According to DD-PBE0 on HSE06 geometries, Sc$_{Zr}$-Ti$_{Zr}$ in monoclinic O$_{2}$Zr (charge 0, spin 1/2, about C1 symmetry, nucleus: O with 3 Zr at 2.04 to 2.18 Å, 2.9 Å from the atom with the most spin) (remark: a lower, rearranged state exists) has a ¹⁷O Fermi contact term of -3.98 MHz, a uniaxial hyperfine constant b of the oxygen-17 nucleus (A∥ = a + 2b) of -5.35 MHz, a quadrupolar coupling constant χ of oxygen-17 of -0.95 MHz and a Voronoi spin population of the atom of 0.030 electrons.
According to harmonic transition-state theory on optB88-vdW//rev-vdW-DF2, the conversion of surface-bound HCHO to surface-bound HCO and one H adatom on Ru(0001) with acac preadsorbed at an areal density of 2.5 nm⁻² (1.59 nm² cell, acac: acetylacetonate) (remark: the same calculation in rev-vdW-DF2 missed its lab check on clean surfaces' barriers) has a decadic logarithm of the forward rate coefficient in s⁻¹ at 200 °C of 9.3, a decadic logarithm of the forward rate coefficient in s⁻¹ at 300 °C of 10.1 and a decadic logarithm of the forward rate coefficient in s⁻¹ at 400 °C of 10.6.
At the PBEsol + Landauer transport level, the bcc Mo Σ5 (210)[001] symmetrical tilt grain boundary containing Ni (on Mo sites, solute coverage 1.13 atoms/nm²) (remark: the same calculation in r2SCAN missed its lab check on pure metals' clean boundaries; may not be converged) shows an impurity-induced excess boundary resistance (resistance × area) of -0.040 fΩ m², a RA of 0.868 fΩ m², an average electron reflection coefficient of 52.1 % and an area-normalised Landauer conductance, G/A of 0.6000 ×10¹⁵ S/m².
At the r2SCAN on r2SCAN+rVV10 geometries level, a surface Co atom (bonded to 9 Co, and to Cl and Ti of the adsorbate; 0.2 Å above the adsorbate-free surface's top heavy atom) beside the adsorbed product of the step TiCl4 → TiCl3* + Cl* on bare Co(0001) (coverage 1.19 per nm²) (remark: the product may have lower forms) shows an initial-state Bader charge of Co (no core hole) of 0.10 e, a Bader charge of Co with the core hole (hole charge included) of 0.00 e, a ground-state μ$_{spin}$(Co) of 1.85 μ_B and a local spin magnetic moment on Co in the core-hole state of 0.53 μ_B.
According to HISS, an O vacancy plus H close to the interface between Al$_{2}$O$_{3}$ and the (0001) face of GaN (depth 4.8 Å in a-Al$_{2}$O$_{3}$ from interface 1 with the Ga face (0001) of GaN) (remark: one site in one model; not checked against measurements) has a binding energy with respect to atomic H (positive = exothermic binding), q = +1 → +1 of 3.80 eV and a binding energy with respect to atomic H (positive = exothermic binding), q = 0 → 0 of 1.46 eV.
At the r2SCAN with HSE06 band edges level, a P$_{O}$ center in cubic O$_{3}$SrTi (Pm-3m, no. 221) (remark: a charge may not be stable; an unsure finite-size correction; the host's gap is unsure; this method missed its lab check) shows a (+7/+5) charge transition level above the VBM of 2.39 eV and a (+7/+5) charge transition level below the CBM of 0.94 eV.
According to DD-PBE0, the fluorine-on-oxygen substitutional defect in amorphous indium-gallium-zinc oxide (In:Ga:Zn molar ratio of 2:3:1) (O site, originally CN = 3 with r(O–Ga) = 1.86, 1.87 Å and r(O–In) = 2.30 Å) (remark: a learned potential made the glass; not checked against measurements; one site in one model; one of its charges may have a lower form; includes a lasting rearrangement of the glass) has a (+1/−1) charge transition level below the CBM of -0.21 eV.
According to HSE06 ΔSCF on r2SCAN+rVV10 geometries, an O atom (bonded to C, and to Si of the surface) of intact adsorbed HCOOH on Si$_{0.5}$Ge$_{0.5}$(100)-p(2×2) (clean, asymmetric-dimer model) (adsorbed at a surface density of 0.82 × 10¹⁴ per cm²) (remark: not checked against measurements; one random arrangement of the alloy; less sure, as electrons probably drifted into a level that the hole pulls down) has an O 1s core-level shift (CLS) from the line of O bound to C in gas-phase HCOOH of -0.10 eV.
According to r2SCAN on r2SCAN+rVV10 geometries, intact adsorbed W(CO)6 on bare β-Si3N4(0001) (coverage 0.67 per nm²) (remark: the surface is metastable, as it has a lower form) has an adsorption-induced vacuum level shift ΔE$_{vac}$ (relative to the surface without adsorbate) of 1.14 eV.
At the r2SCAN+rVV10//rev-vdW-DF2 level, the dissociation of adsorbed SiI$_{2}$N(C(CH$_{3}$)(NCH(CH$_{3}$)$_{2}$))(CH(CH$_{3}$)$_{2}$) into adsorbed iPr-amd and adsorbed SiI$_{2}$ on the Ni/Si-terminated NiSi(010) surface (axes b < a < c) (iPr-amd: N,N'-diisopropylacetamidinate) (remark: the same calculation in rev-vdW-DF2 missed its lab check) shows a forward barrier E$_{a}$,fwd, referenced to the adsorbed reactant of 0.73 eV.
At the r2SCAN+rVV10 on rescaled r2SCAN geometries level, an I$_{i}$ center in AlN$_{2}$Ti (I4$_{1}$/amd, no. 141) (kick-out configuration with I on the N site, in equilibrium with 1 bar I2, provided no compound precipitates) (remark: not checked against measurements; the small cell strains the interstitial, raising its energy) shows a common logarithm of the equilibrium I-to-host atom ratio in solid solution at 100 °C of -200.7, a common logarithm of the equilibrium I-to-host atom ratio in solid solution at 400 °C of -113.5 and a common logarithm of the equilibrium I-to-host atom ratio in solid solution at 800 °C of -73.1.
At the PBEsol level, the band of the O-H stretch of hydrogen-bonded OH bonded to Hf and Si (one mode per cell) at the reacting site before the step O-HfCl3* + MeNH2 → O-HfCl2(NHMe)* + HCl (earlier: HfCl4 binds at O-H and loses Cl as HCl) on hydroxylated (101) face of α-cristobalite SiO$_{2}$ with 4.9 OH nm⁻² present as single silanols (cell area 1.6 nm²) (remark: not checked against measurements) shows an IR intensity per cell with the field normal to the surface of 1.7 km/mol.
According to DD-PBE0 on HSE06 geometries, W on Hf's site next to interstitial H in HfZrO4 (Pc) (polar orthorhombic phase, Hf and Zr in alternate (001) planes, charge 0, spin 1/2, about C1 symmetry, nucleus: Hf with 7 O at 2.04 to 2.28 Å, 3.82 Å from the atom with the most spin) has a Voronoi spin population of the atom of 0.003 electrons.
According to HSE06, a C vacancy near the interface of nitrided SiO2 on the polar faces of 4H-SiC (3.8 Å into the 4H-SiC from interface 1, the Si face, (0001), of 4H-SiC against nitrided SiO2, at a site bonded to 4 Si) (remark: one site in one model; this method missed its lab check) has a trap energy E$_{T}$ − E$_{V}$ for the +2/+1 transition, with E$_{V}$ of 4H-SiC of 1.45 eV, a thermodynamic charge-transition level ε(+2/+1) below the conduction-band minimum of 4H-SiC of 1.69 eV, a defect level (+2/+1) above E$_{V}$ of a-SiO$_{2}$ of 3.96 eV, an E$_{CBM}$(a-SiO$_{2}$) − ε(+2/+1) of 3.51 eV, a trap energy E$_{T}$ − E$_{V}$ for the +1/0 transition, with E$_{V}$ of 4H-SiC of 1.58 eV and a thermodynamic charge-transition level ε(+1/0) below the conduction-band minimum of 4H-SiC of 1.55 eV.
At the r2SCAN level, a Ga atom (bonded to 4 O; 3.71 Å from the defect) at an O vacancy holding one H (charge +1; as H on metal; the missing O was bonded to 4 In; nearest metals In at 2.0 Å, In at 2.0 Å, In at 2.3 Å, In at 3.6 Å and In at 3.6 Å) in amorphous indium gallium zinc oxide with an atomic ratio of In:Ga:Zn = 5:1:3 (remark: such values missed their lab check; a learned potential made the glass) shows a ⁷¹Ga quadrupole coupling constant (C_Q) of -15.9 MHz and an EFG asymmetry parameter η of 0.61.
At the r2SCAN-D4//ωB97X-D3(BJ) level, the gas-phase protolysis SnClF + HF → SnF2 + HCl (remark: the same calculation in ωB97M-V missed its lab check on activation energies; the saddle lies below the separated products) shows an enthalpy of activation at 298 K (singlet pathway, from separated reactants) of -25.1 kJ/mol.
At the r2SCAN level, an O atom (bonded to 3 In and 1 Ga; 2.75 Å from the defect) at an O vacancy holding two H (charge +2; as one H on metal and a hydroxyl; the missing O was bonded to 2 Ga; nearest metals Ga at 1.8 Å, Ga at 2.0 Å, Ga at 2.7 Å, In at 3.3 Å and In at 3.5 Å) in amorphous In-Ga-O with In:Ga = 1:2 (remark: not checked against measurements; a learned potential made the glass; without the cell's charged background, about 0.2 eV higher per unit of positive charge; with the core hole its sign may differ) shows an O 1s binding energy shift without final-state effects, relative to the O average in the defect-free film of 0.65 eV and a defect-induced initial-state shift in the O 1s binding energy of the same atom of 0.07 eV.
According to HSE06 on r2SCAN geometries, an O atom (bonded to 3 In and 1 Zn; 3.37 Å from the defect) at an O vacancy holding one H (charge +1; as H on metal; the missing O was bonded to 1 In, 1 Ga and 1 Zn; nearest metals Ga at 1.8 Å, Zn at 2.0 Å, In at 2.2 Å, In at 3.3 Å and In at 3.7 Å) in amorphous indium gallium zinc oxide with an atomic ratio of In:Ga:Zn = 10:1:1 (remark: such values missed their lab check; a learned potential made the glass; the structure isn't a minimum in HSE06) has a ¹⁷O QCC (C_Q) of 2.29 MHz.
According to RPBE//r2SCAN+rVV10, the reaction TiCl4 → TiCl3* + Cl* (dissociative adsorption) on bare Cu2O(111) (1.24 nm² supercell) (remark: r2SCAN+rVV10 missed its lab check on barriers; other bonds change too) has a ΔE‡ relative to the adsorbed reactants of 0.35 eV, a barrier height measured from the separated reactants of -0.96 eV and a reverse barrier height of 0.03 eV.
According to r2SCAN on HSE06 geometries, F on O's site next to Y on Hf's site in monoclinic HfO2 (P21/c) (charge +1, spin 1/2, on the O site with 3 Hf at a mean 2.08 Å, about C1 symmetry, nucleus: Y with 6 O at 2.15 to 2.40 Å and 1 F at 2.23 Å, part of the defect, 2.4 Å from the atom with the most spin) has a Voronoi spin population of the atom of 0.000 electrons.
According to r2SCAN ΔSCF, a Zn atom (neighbours O at 1.93, 1.97 and 2.04 Å; H at 1.71 Å; nearest metal Zn at 2.93 Å; 1.71 Å from the defect) at an O vacancy holding one H (charge -1; as H on metal; the missing O was bonded to 4 Zn; nearest metals Zn at 1.8 Å, Zn at 1.9 Å, Zn at 2.1 Å, Zn at 2.1 Å and Ga at 3.5 Å) in amorphous indium gallium zinc oxide with an atomic ratio of In:Ga:Zn = 5:1:6 (remark: not checked against measurements; a learned potential made the glass; it may ionize in a larger cell; metals trap two of the electrons, and in HSE06 such forms are almost never as stable as charge +1; without the cell's charged background, about 0.2 eV higher per unit of positive charge) has a core-electron binding energy shift ΔCEBE of Zn 2p from the Zn mean in the defect-free film of 0.14 eV.
At the ωB97M-V//ωB97X-D3(BJ) level, the gas-phase silylation Cu(iPr-amd) + SiHCl3 → Cu(SiCl3) + HiPr-amd (HiPr-amd: N,N'-diisopropylacetamidine, iPr-amd: N,N'-diisopropylacetamidinate) (remark: not checked against measurements) shows a ΔH$_{rxn}$ at 298 K of -19.1 kJ/mol, a free enthalpy of reaction Δ$_{r}$G at 100 °C and 1 bar of -25.6 kJ/mol, a free enthalpy of reaction Δ$_{r}$G at 200 °C and 1 bar of -27.3 kJ/mol, a free enthalpy of reaction Δ$_{r}$G at 300 °C and 1 bar of -29.0 kJ/mol and a free enthalpy of reaction Δ$_{r}$G at 400 °C and 1 bar of -30.6 kJ/mol.
According to HSE06 on r2SCAN+rVV10 geometries, wurtzite GaN with Ca on 16.7% of the cation sites and Si on 16.7% of the cation sites ((0001) film at +2% biaxial strain, one quasi-random Ga32Ca8Si8N48 cell, uniform polarization reversal through the layered hexagonal structure) has a theoretical band gap (at the transition state) of 2.39 eV.
At the r2SCAN level, an isolated Sb atom dissolved in sp²-bonded a-BN (net charge 0, mean of the cells) (remark: not checked against measurements; the glass is a bond-switching model; the guest binds to a flaw of the glass in some cells; a lower path may be missing; the glass settles at the lowest site, which raises the barrier; may be too low, as a lower state was found) shows a barrier to diffuse 10 Å from its lowest-energy site of 4.35 eV.
According to LAK on r2SCAN geometries, an O atom (bonded to 3 In and 1 Ga; to 2 In and 1 Ga without the defect; 3.33 Å from the defect) at an O vacancy (charge 0; the missing O was bonded to 3 In and 1 Zn; nearest metals In at 1.7 Å, Zn at 1.8 Å, In at 2.1 Å, In at 2.6 Å and Zn at 3.5 Å) in amorphous In-Ga-Zn oxide (In:Ga:Zn = 2:1:2) (remark: such values missed their lab check; a learned potential made the glass) has a ¹⁷O QCC (C_Q) of -2.07 MHz.
At the HISS level, interstitial H near the interface of HfO$_{2}$/SiO$_{2}$ on Si(110) (0.6 Å into the Si from interface 1, the upper (110) face of Si against SiO2, bonded to 1 Si at charge +1, bonded to 1 Si at charge -1, Fermi level at the VBM of Si, against H2 molecules) (remark: one site in one model; not checked against measurements) shows a ΔH$_{f}$ (q = +1) of 0.05 eV and a ΔH$_{f}$ (q = 0) of 1.64 eV.
At the r2SCAN on HSE06 geometries level, Mg$_{Si}$-O$_{i}$ in 4H-CSi (4H host, nearly Cs-symmetric S = 1/2 center at the silicon k site, net charge -1) shows a net spin magnetization summed over all C sites of 0.83 electrons, a net spin magnetization summed over all Mg sites of 0.02 electrons, a net spin magnetization summed over all O sites of 0.09 electrons and a net spin magnetization summed over all Si sites of 0.06 electrons.
According to HSE06, C$_{N}$-C$_{N}$ in sinoite (N$_{2}$OSi$_{2}$) (charge 0, spin 1, about C1 symmetry, nucleus: Si with 1 O at 1.63 Å, 2 N at 1.72 to 1.73 Å and 1 C at 1.80 Å, 3.55 Å from the atom with the most spin) (remark: the isotropic part lacks core polarization) has an isotropic HFCC of ²⁹Si of 19.3 MHz and an anisotropic part b of the silicon-29 hyperfine interaction (where A∥ = a + 2b) of -0.72 MHz.
At the G0W0@ωB97X-D3(BJ)//ωB97X-D3(BJ) level, gaseous CuCp(NMe3) (name: (cyclopentadienyl)(trimethylamine)copper) (remark: not checked against measurements) shows an E$_{B}$ of occupied level 19 (numbered from the HOMO, degenerate levels grouped) of 25.7 eV and an E$_{B}$ of occupied level 20 (numbered from the HOMO, degenerate levels grouped) of 29.7 eV.
According to r2SCAN on HSE06 geometries, Sn on Ga's site next to a vacancy of Ga in wurtzite GaN (P63mc) (charge 0, spin 1, about Cs symmetry, nucleus: N with 3 Ga at 1.92 to 1.93 Å, with the most spin, mean of 2 alike) has a quadrupolar coupling constant C$_{Q}$ for nitrogen-14 of 3.81 MHz and a Voronoi spin population of the atom of 0.811 electrons.
At the r2SCAN-D4//ωB97X-D3(BJ) level, the gas-phase dissociative ionization e⁻ + MnCp(CO)2(PH3) → MnCp(CO)2 + PH3⁺ + 2 e⁻ (remark: not checked against measurements; the double hybrid and the other functionals disagree; a ground state's spin is unsure) shows a 0 K thermochemical limit for the reaction of 11.41 eV.
At the LDA level, rutile TiO$_{2}$ codoped with 1 Ga_Ti and 1 Sb_Ti per 16 f.u. (most favourable arrangement found, vanishing stress tensor, Fmm2, reference rutile cell axes with a ≤ b) (remark: not checked against measurements; undoped rutile TiO2 comes out much too soft; includes local shifts around the defects) shows a polar displacement parallel to a averaged over titanium sites of 0.000 Å, a mean Ti polar displacement ⟨u$_{b}$⟩ of 0.000 Å and a mean polar off-centring of titanium along the c axis of 0.008 Å.